Calculated properties

1. c-BN: r²SCAN ρ 3.50 g/cm³, energy above the lowest-energy combination of other phases 73 meV per atom, crystal binding energy relative to isolated atoms 6.77 eV per atom; vs observed: density = 3.48 g/cm³ (cubic, zincblende, theoretical density), cohesive energy = 309 kcal/mol (cubic, four-coordinate structure)
2. LaMoO3 (space group Pnma): r²SCAN shear modulus 65 GPa, E 173 GPa
3. rhombohedral HfNbFe3Al intermetallic (space group No. 160): PBEsol shear modulus 103 GPa, E 262 GPa
4. monoclinic ZrMo2O8 (zirconium molybdenum oxide) (space group No. 12): r2SCAN+rVV10 ρ 4.35 g/cm³, energy above the lowest-energy combination of other phases 27 meV per atom, crystal binding energy relative to isolated atoms 6.22 eV per atom; vs observed: ZrMo2O8 (monoclinic, C2/c): density = 4.771 g/cm³ (powder, X-ray density, X-ray diffraction)
5. tetragonal Y2Fe2O5F2 (space group No. 141): r²SCAN magnetization M 0.00 Bohr magnetons per atom
6. monoclinic Y2BeO4 (yttrium beryllium oxide) (space group No. 14): a learned potential energy of the lowest competing structure found in a search relative to this crystal (both relaxed with a machine-learning potential, not DFT) -32 meV per atom
7. cubic CaMnFe4O8 (calcium manganese iron oxide) (space group No. 216): r2SCAN+U calculated minimum direct band gap 1.61 eV
8. monoclinic GeMo2O8 (space group No. 12), spin polarization neglected: r2SCAN+U ρ 4.05 g/cm³
9. cubic Fe3Rh4Sn intermetallic (space group No. 229): r²SCAN B_0 207 GPa
10. monoclinic HfTi3O5 (hafnium titanium oxide) (space group No. 8): r2SCAN+U magnetization M 0.00 Bohr magnetons per atom
11. monoclinic MnNH·NH3 (space group No. 14): r2SCAN+rVV10 maximum magnetic moment on an individual atom 3.54 Bohr magnetons, magnetization 0.00 T, FM stabilisation energy against the most favourable competing order -688 meV per magnetic atom
12. Ca2YFe6As6 (space group I4/mmm), u: 6.6, j: 0.65, double counting: fixed, bands: pbesol, kelvin: 600: PBEsol+DMFT at 600 K with U = 6.6 eV, J = 0.65 eV and a fixed double counting, paramagnetic energy gap from paramagnetic DMFT 0.0 eV, m*/m_DFT from DMFT 1.97, γ per formula unit (DMFT) 101.8 mJ/(mol K²), largest persistent on-site moment along one axis in the paramagnetic DMFT solution 0.91 Bohr magnetons, largest single-axis instantaneous local moment from dynamical mean-field theory 1.95 Bohr magnetons